[DFT (r2SCAN)] SrHfF6 in R-3m (remark: without LO-TO splitting): top zone-centre optical mode = 622 cm-1